[hybrid DFT (HSE06)] InPdTiMg [P4mm], Cd(In), 1-in-8 replacement: density of states within about 0.4 eV of the Fermi energy = 0.488 states/eV per atom
[DFT (r2SCAN)] Y₄PoTe₃ [Pm3̄m]: density of states within about 0.4 eV of the Fermi energy = 0.559 states/eV per atom, Hill shear modulus = 22.14 GPa, VRH Young's modulus = 59.53 GPa, Voigt-Reuss-Hill Poisson ratio ν_VRH = 0.344
[hybrid DFT (HSE06)] LaNi4Si [Cmmm], neutral Si vacancy, 36-atom cell: density of states within about 0.4 eV of the Fermi energy = 0.366 states/eV per atom
[SOGGA] 6R-TaSe₂: density of states within about 0.4 eV of the Fermi energy = 0.547 states/eV per atom
[DFT-PBEsol] PtSeTe [P2₁/m], V(Se) (q = 0), 24-atom simulation cell: density of states within about 0.4 eV of the Fermi energy = 0.382 states/eV per atom
[hybrid DFT (HSE06)] MoSi₃C₄ [Pmm2], Ga(Si) (site 2 of 2), 16.7% Ga-doped: density of states within about 0.4 eV of the Fermi energy = 0.240 states/eV per atom
[SG4] Cu₃Ag₅ [Pmm2]: density of states within about 0.4 eV of the Fermi energy = 0.283 states/eV per atom
[mBEEF] Al₅Pd [I4/mcm], Zn(Pd), 1-in-8 replacement: density of states within about 0.4 eV of the Fermi energy = 0.254 states/eV per atom
[hybrid DFT (HSE06)] V6SnGe [Pm-3], neutral Sn vacancy, 32-atom cell: density of states within about 0.4 eV of the Fermi energy = 0.872 states/eV per atom
[hybrid DFT (HSE06)] Ru₂La₂CGe₂ [C2/m]: density of states within about 0.4 eV of the Fermi energy = 0.355 states/eV per atom
[r2SCAN+D3(BJ)-ATM+SOC] W [Im3̄m], Ce(W), 1-in-32 replacement: density of states within about 0.4 eV of the Fermi energy = 0.432 states/eV per atom
[DFT (r2SCAN)] Ni₄Ba₄SiGe₇ [Cm]: density of states within about 0.4 eV of the Fermi energy = 0.572 states/eV per atom, Hill shear modulus = 35.14 GPa, VRH Young's modulus = 90.18 GPa, frequency of the highest optical mode at Γ in the computed cell = 283.5 1/cm, Voigt-Reuss-Hill Poisson ratio ν_VRH = 0.283, polycrystalline longitudinal sound velocity = 4.280 km/s
[DFT-PBEsol] Rh₃Y₂Si [P6₃/mmc]: density of states within about 0.4 eV of the Fermi energy = 0.510 states/eV per atom, Hill shear modulus = 68.94 GPa, VRH Young's modulus = 180.4 GPa, elastic stiffness constant C11 = 281.9 GPa, elastic stiffness constant C12 = 81.39 GPa, elastic stiffness constant C13 = 104.5 GPa
[DFT (r2SCAN)] Bi₅Ba₈Te [I4̄], P(Bi) (site 2 of 2), 1-in-10 replacement: density of states within about 0.4 eV of the Fermi energy = 0.687 states/eV per atom
[DFT-PBEsol] LaFeRuGe2 [I-4m2]: density of states within about 0.4 eV of the Fermi energy = 0.812 states/eV per atom
[rVV10] Rh₇V [Fm3̄m]: density of states within about 0.4 eV of the Fermi energy = 1.115 states/eV per atom
[hybrid DFT (HSE06)] Rh₆Mg₅P [C2/m], Fe(Rh) (13-fold site), 1-in-12 replacement: density of states within about 0.4 eV of the Fermi energy = 0.223 states/eV per atom, spin polarization near E_F = -12.73 %, total spin moment m_s of the cell = 3.475 μB, largest atomic spin magnetic moment = 3.329 μB
[DFT (LDA)] Ti2Mo6CN3 [C2]: density of states within about 0.4 eV of the Fermi energy = 0.483 states/eV per atom
[WC] SrCaNi4Sn2 [P-6m2], Zn substituting for Sn, 25% Zn: density of states within about 0.4 eV of the Fermi energy = 0.657 states/eV per atom
[DFT-PBEsol] Ti3ZnC2 [P63/mmc], Mg substituting for Ti (3-fold site), 1 in 24: density of states within about 0.4 eV of the Fermi energy = 0.495 states/eV per atom
[hybrid DFT (HSE06)] Pd5Au [C2/m], neutral Au-on-Pd antisite (site 3 of 3), 36-atom cell: density of states within about 0.4 eV of the Fermi energy = 1.107 states/eV per atom
[TPSS] Ir3RhAl6 [P3m1], neutral Al vacancy (site 3 of 6), 30-atom cell: density of states within about 0.4 eV of the Fermi energy = 0.420 states/eV per atom
[MS-PBEl] ZrHfCS [P6₃mc], V(Hf) (q = 0), 32-atom simulation cell: density of states within about 0.4 eV of the Fermi energy = 0.243 states/eV per atom
[optB88-vdW] Hf₂S [P6₃/mmc]: density of states within about 0.4 eV of the Fermi energy = 0.488 states/eV per atom
[MS-PBEl] Cr7Se8 [C2/m], Br substituting for Se (site 1 of 3), 1 in 16: density of states within about 0.4 eV of the Fermi energy = 0.481 states/eV per atom, spin polarization near E_F = 4.31 %, total spin moment m_s of the cell = 7.583 μB, largest atomic spin magnetic moment = 3.515 μB
[DFT (r2SCAN)] Rh5PdSe8 [F222], I substituting for Se (next to 1 Pd and 3 Rh), 1 in 16: density of states within about 0.4 eV of the Fermi energy = 0.523 states/eV per atom
[DFT-PBEsol] Pd₉Co₃V₈ [Cm] (remark: doubtful): density of states within about 0.4 eV of the Fermi energy = 1.185 states/eV per atom, spin polarization near E_F = -2.60 %, largest atomic spin magnetic moment = 0.881 μB, enthalpy of mixing ΔH_mix from the Cmcm end members V₂Co₃ and V₂Pd₃ = 38.42 meV atom⁻¹
[rVV10] BiSn₅Cu₄Au₂ [P3m1], V(Au) (q = 0) (site 1 of 2), 36-atom simulation cell: density of states within about 0.4 eV of the Fermi energy = 0.373 states/eV per atom
[r2SCAN-L] TaWMoSi6 [I4mm], neutral Si vacancy (next to 1 Mo, 5 Si and 4 W), 36-atom cell: density of states within about 0.4 eV of the Fermi energy = 0.312 states/eV per atom
[vdW-DF2] Pt2B [P63/mmc], Se substituting for B, 1 in 8: density of states within about 0.4 eV of the Fermi energy = 0.490 states/eV per atom
[DFT (LDA)] Sc₄S₃ [Cmmm], Br(S) (site 1 of 2), 1-in-12 replacement: density of states within about 0.4 eV of the Fermi energy = 0.627 states/eV per atom
[DFT (r2SCAN)] Ta₂SnPtSe₈ [P3m1]: density of states within about 0.4 eV of the Fermi energy = 0.311 states/eV per atom